First-principles data

formula	symmetry	case	functional	calculated energy band gap [eV]
HgRb₂SnTe₄	No. 121	start: r²SCAN	GW (G0W0 from r2SCAN)	1.62